DFT results

formula & symmetry & functional & result \\
\hline
hexagonal AuNa$_{5}$P$_{2}$ & P6$_{3}$/mmc & r2SCAN & basal-plane hole effective mass 1.9 mₑ; m$_{h}$* (∥ c) 1.6 mₑ \\
monoclinic ZrGeCl$_{6}$ & C2/m & r2SCAN+rVV10 & m*$_{h}$ (∥ [101]) 0.31 mₑ; m*$_{h}$ (∥ [10−1]) 0.54 mₑ; effective hole mass parallel to b 6.3 mₑ \\
triclinic C$_{11}$H$_{9}$AgClN$_{3}$S & P-1 & r2SCAN+rVV10 & effective mass of holes at an angle of 13° to [01−1] 8.0 mₑ; effective mass of holes at an angle of 17° to [110] 10 mₑ \\
monoclinic Co$_{2}$Ca$_{3}$Si$_{4}$O$_{14}$ & Cm & r2SCAN+U & m$_{h}$* (4° from c*) 2.6 mₑ; m$_{h}$ at 4° to [100] 7.6 mₑ; effective hole mass parallel to b 41 mₑ \\
orthorhombic SnMnMgO$_{4}$ & Imma & r2SCAN+U & effective hole mass parallel to b 1.6 mₑ; m$_{h}$* (∥ c) 10 mₑ; hole effective mass along the a axis 21 mₑ \\
beta-Ge$_{3}$N$_{4}$ & - & r2SCAN & basal-plane hole effective mass 8.4 mₑ; m$_{h}$* (∥ c) 1.4 mₑ \\
monoclinic Br$_{8}$InLi$_{2}$Pa & No. 10 & r2SCAN+rVV10 & effective mass of holes at an angle of 2° to [10−1] 0.34 mₑ; effective hole mass parallel to b 2.3 mₑ; effective mass of holes at an angle of 4° to [101] 23 mₑ \\
trigonal SrGeIrO$_{6}$ & P-31c & r2SCAN & basal-plane hole effective mass 4.0 mₑ; m$_{h}$* (∥ c) 5.9 mₑ \\
monoclinic C$_{12}$H$_{8}$CdN$_{4}$O$_{2}$ & P2$_{1}$/c & r2SCAN+rVV10 & effective mass of holes at an angle of 11° to [101] 3.0 mₑ; effective hole mass parallel to b 4.6 mₑ; effective mass of holes at an angle of 25° to [10−1] 7.6 mₑ \\
NaPrCu2F8 & I422 & r2SCAN & basal-plane hole effective mass 28 mₑ \\
AgRu(SO4)2 & C2/m & r2SCAN & m$_{h}$* normal to the bc plane 5.6 mₑ; effective hole mass parallel to b 8.2 mₑ; m$_{h}$* (∥ c) 35 mₑ \\
orthorhombic PdRb$_{2}$P$_{2}$ & Cmcm & r2SCAN+rVV10 & m$_{h}$* (∥ c) 0.29 mₑ; hole effective mass along the a axis 32 mₑ \\